r2SCAN meta-GGA run on CrFeSb [F-43m] finished: mean Bader basin volume (Cr) = 13.7 Å³, mean Bader basin volume (Fe) = 14.5 Å³, mean Bader basin volume (Sb) = 26.7 Å³
r2SCAN meta-GGA run on BaIn2Ge [Cmcm] finished: states at the Fermi level = 0.33 per eV per atom
r2SCAN meta-GGA run on Sr2Au4In3Ga [P-4m2] finished: colour CIELAB (L*) = 88, colour CIELAB (a*) = -1, colour CIELAB (b*) = 5, colour CIELAB (C*) = 5
HSE06 hybrid DFT run on HfFeIrGa [F-43m] finished: computed band gap = 0.54 eV
r2SCAN+rVV10 run on Sc4SBr6 [Pbam] finished: formation energy = -1.89 eV/atom
HSE06 hybrid DFT run on AcReH9 [P6_3/mmc] finished: computed band gap = 0.00 eV
r2SCAN meta-GGA run on Ni2CuSn4 [R-3m] finished: computed band gap = 0.00 eV
r2SCAN meta-GGA run on BaMg2Au4Al [R-3m] finished: permittivity at 633 nm (ε1) = -11, permittivity at 633 nm (ε2) = 23
r2SCAN meta-GGA run on Ag5Al2 [C2/c] finished: reflectance (450 nm) = 60 %, reflectance (550 nm) = 60 %, reflectance (633 nm) = 70 %, reflectance (650 nm) = 72 %
r2SCAN meta-GGA run on SrEuSi2N4 [I-4] finished: energy above hull = 59 meV/atom, cohesive energy = 5.39 eV/atom, density = 5.61 g/cm³
r2SCAN+rVV10 shifted to the HSE06 gap run on CaIn2As2 [P6_3/mmc] finished: refractive index at 589 nm (across c) = 3.91, refractive index at 589 nm (along c) = 4.09
r2SCAN meta-GGA run on CaLaCo2Ge4 [Amm2] finished: plasma frequency = 2.55 eV, rms Fermi velocity = 2.87 ×10⁵ m/s, resistivity times mean free path = 23.9 ×10⁻¹⁶ Ω m², lowest plasma frequency = 1.75 eV, highest plasma frequency = 3.02 eV, resistivity times mean free path along best axis = 18.0 ×10⁻¹⁶ Ω m²